First-principles data

Fe1 Mn2 Ti3 (space group P4/mmm) by DFT (r2SCAN) => mean spins by Hirshfeld partitioning (Mn) 1.81 μB, mean spins by Hirshfeld partitioning (Fe) 1.27 μB
tetragonal YC₂, at 300 K by DFT (r2SCAN) => wavenumber below which vibrational modes carry 50% of the heat current 105 cm⁻¹, wavenumber below which vibrational modes carry 90% of the heat current 156 cm⁻¹
Fe14 Ir1 Rh1 (space group P4/mmm), 193Ir Mössbauer parameters by DFT (r2SCAN) => quadrupolar splitting for Ir 0.16 mm/s, EFG V_zz (Ir) 1.05 ×10²¹ V/m², asymmetry parameter η of the Ir EFG tensor 0.00
Co1 Fe1 Ir1 Nb1 (space group Pmmm) by r²SCAN+SOC => μ_orb of Co (spins ∥ b) 0.033 μ_B, μ_orb of Ir (spins ∥ b) -0.009 μ_B
Ge2 Na6 S7 (space group C2/c), electron carriers by r²SCAN+SOC => thermopower at 900 K for a doping level of 1e+21 cm⁻³ -45 uV/K
Al1 Ba1 Nb1 O5 (space group C2/c) by r²SCAN with HSE06 band edges (remark: only lower bounds) => p-type Fermi-level pinning energy relative to the valence band maximum 2.24 eV, n-type Fermi-level limit below the conduction band edge 0.27 eV
Ga1 Mn1 Mo1 (space group I4mm) by r²SCAN+SOC => m_orb(Mo) for M ∥ c 0.013 μ_B, m_orb(Mn) for M ∥ c 0.021 μ_B, m_orb(Ga) for M ∥ c -0.002 μ_B, orbital moment μ_L of Mo for spins parallel to the a axis 0.006 μ_B, orbital moment μ_L of Mn for spins parallel to the a axis 0.021 μ_B, orbital moment μ_L of Ga for spins parallel to the a axis -0.001 μ_B
Au1 Rh2 Ti2 (space group P4/mbm) by DFT (r2SCAN) => EFG V_zz (Au) 20.3 ×10²¹ V/m², asymmetry parameter η of the Au EFG tensor 0.00, Au quadrupolar coupling constant C_Q (absolute value) 269 MHz, frequency of the uppermost Au NQR line 135 MHz
Ac2IrHg (space group R-3m), 193Ir Mössbauer spectrum by DFT (r2SCAN) => quadrupolar splitting for Ir -1.28 mm/s, EFG V_zz (Ir) -8.32 ×10²¹ V/m², asymmetry parameter η of the Ir EFG tensor 0.00
Y3GeN (space group Cmcm) by DFT (r2SCAN) => EFG V_zz (N) 0.78 ×10²¹ V/m²
BaMg2Sn2 (space group P4/nmm), holes by r²SCAN+SOC (remark: The undoped crystal's own electrons and holes change the coefficient by 10 μV/K or more up to 10²¹ per cm³ at 300 K, up to 10²¹ at 600 K and up to 10²¹ at 900 K, and the second set's often at heavier doping and lower temperature too. Those values, of which some even have their sign reversed, hang on the overlap, and on giving electrons and holes the same relaxation time. r2SCAN can close a real gap. HSE06 gives these bands no gap) => highest power factor normalised by the relaxation time at 600 K 0.11 ×10¹⁰ W/(m K² s)
ilmenite-type LiNbO₃ (space group R3̄), Oᵢ defect by r²SCAN with HSE06 band edges => (3+/2+) level relative to the valence band maximum 1.18 eV
Ba3(VO)2(PO4)4 (space group P-1), Mn on V's site, in equilibrium with the phases into which the crystal would decompose by r²SCAN with HSE06 band edges (remark: further charges may be stable) => formation energy at the VBM for charge state +2 1.25 eV, formation energy at the VBM for charge state 0 1.64 eV, formation energy at the VBM for charge state -1 3.51 eV
C₆H₄Cl₂N₂NiO (space group P2/c), at 300 K by r²SCAN+rVV10 => phonon thermal conductivity (κ_ph) 2.3 W/m-K, κ_lat without phonon-isotope scattering 2.3 W/m-K, phonon thermal conductivity for a grain size of 100 nm 1.9 W/m-K, lattice thermal diffusivity (D_lat) 1.3 mm²/s, heat-capacity-weighted anharmonic linewidth-to-frequency ratio in percent 1.3
CuMgO2 (space group I41/amd) by DFT (r2SCAN) => Cu RMS displacement per axis at 0 K 0.040 Å, Mg RMS displacement per axis at 0 K 0.048 Å, O RMS displacement per axis at 0 K 0.055 Å
Au2 Ca1 Ga1 Mg1 (space group I4̄m2) by DFT (r2SCAN) => EFG V_zz (Au) -20.1 ×10²¹ V/m², asymmetry parameter η of the Au EFG tensor 0.92, Au quadrupolar coupling constant C_Q (absolute value) 266 MHz, frequency of the uppermost Au NQR line 150 MHz
Cd2 K3 O6 Sb1 (space group C2/m), K_Cd defect, in the growth that favours it most by r²SCAN with HSE06 band edges (remark: further charges may be stable) => defect formation energy E^f for a mid-gap Fermi level 0.73 eV
Ca1 O6 Rh1 Te1 (space group P312) by DFT (r2SCAN) => Ca RMS displacement per axis at 0 K 0.048 Å, Rh RMS displacement per axis at 0 K 0.031 Å, Te RMS displacement per axis at 0 K 0.029 Å, O RMS displacement per axis at 0 K 0.055 Å
InGaP₂(001) [zincblende (100)] grown on CaGeN₂(001) by r²SCAN+rVV10 with HSE06 band edges => E_v(InGaP₂) - E_v(CaGeN₂) 1.18 eV, E_c(InGaP₂) - E_c(CaGeN₂) -1.05 eV
Au1 Cr1 Pd14 (space group P4/mmm) by DFT (r2SCAN) => Au quadrupolar coupling constant C_Q (absolute value) 33.1 MHz, frequency of the uppermost Au NQR line 16.6 MHz
Mg2Au2Al3 (space group C2/m) by DFT (r2SCAN) => EFG V_zz (Au) -10.7 ×10²¹ V/m², asymmetry parameter η of the Au EFG tensor 0.17
K₂MgMo₂O₈·2H₂O (space group P1̄), at 300 K by DFT (r2SCAN) => heat-capacity-weighted anharmonic linewidth-to-frequency ratio in percent 3.9
a-O-La-Si (18.2 at.% La and 18.2 at.% Si, balance O), Cuᵢ defect by hybrid DFT (HSE06) (remark: this method missed its lab check; a learned potential made the glass) => std. dev. over sites, vertical level vs. VBM, +2 → +1 0.36 eV, std. dev. over sites, vertical level vs. VBM, 0 → +1 0.90 eV, std. dev. over sites, vertical level vs. VBM, 0 → -1 0.59 eV, std. dev. over sites, vertical level vs. VBM, -1 → 0 0.77 eV
Pt1 Rh1 Si2 Sr1 (space group I4̄m2) by DFT (r2SCAN) => EFG V_zz (Pt) -3.68 ×10²¹ V/m², asymmetry parameter η of the Pt EFG tensor 0.00